Simulation summary

TASK run on an O vacancy near the interface of amorphous Al2O3 on bixbyite In2O3(001), 5.1 Å into the amorphous Al2O3 from interface 2, at a site bonded to 3 Al (remark: one site in one model; shallow levels aren't counted; a nearby site is lower; a lower state of another sort isn't counted; the defect moves or rebonds away from this site; a lower structure may be missing) finished: most stable charge state from the valence-band maximum to the conduction-band minimum of bixbyite In2O3 = 2 e